G0W0@r²SCAN (with r²SCAN's spin-orbit coupling added) run on rhombohedral potassium iodate finished: calculated E_g^dir (G0W0+SOC) = 4.16 eV, calculated E_g,dir − E_g (G0W0+SOC) = 0.00 eV
r²SCAN+rVV10 run on trigonal palladium dioxide (P-3m1) finished: net spin moment = 0.00 μ_B/atom
r²SCAN+rVV10 run on hexagonal Zr3Te4 (P6_3/m) finished: formation energy from the elements = -1.08 eV/atom
PBEsol, Reuss's bound at 300 K run on Tl3BiTe3 (R3c) finished: PBEsol-calculated K_Reuss at room temperature = 25.9 GPa